| formula | symmetry | method | result | measured |
|---|---|---|---|---|
| Ba2ZnNpO6 | Fm-3m | r2SCAN+U | ρ_calc 7.65 g/cm^3; E_compound − E_competing phases -8 meV per atom | - |
| Tl6UO12 | R-3 | r2SCAN meta-GGA | ρ_calc 10.18 g/cm^3; E_compound − E_competing phases 5 meV per atom; cohesive energy Ec 4.03 eV per atom | - |
| rhombohedral AgBiSe2 | R-3m | r2SCAN+rVV10 | ρ_calc 8.08 g/cm^3; cohesive energy Ec 3.11 eV per atom | AgBiSe2 (room-temperature phase, hexagonal, P-3m1): density = 7.94 g/cm³ (298 K, X-ray) |
| wurtzite AgI | - | r2SCAN meta-GGA | ρ_calc 5.48 g/cm^3; E_compound − E_competing phases -82 meV per atom; cohesive energy Ec 2.37 eV per atom | density = 5.6 g/cm³ (iodyrite (hexagonal)); AgI (phase not stated): cohesive energy = 109 kcal/mol, or 2.36 eV per atom |
| CoBO3 | R-3c | r2SCAN+U+rVV10 | ρ_calc 5.03 g/cm^3; E_compound − E_competing phases 29 meV per atom | - |
| TiMo4N3 | Cmcm | r2SCAN meta-GGA | ρ_calc 8.61 g/cm^3; cohesive energy Ec 5.91 eV per atom; density of states at the Fermi level 0.48 per eV per atom | - |
| ordered Ga0.875Al0.125Sb0.5As0.5 | P2 | r2SCAN+rVV10 | ρ_calc 5.32 g/cm^3; E_compound − E_competing phases 27 meV per atom; cohesive energy Ec 3.34 eV per atom | - |
| CuTcO4 | Cmcm | r2SCAN+U | ρ_calc 4.65 g/cm^3; E_compound − E_competing phases -14 meV per atom | - |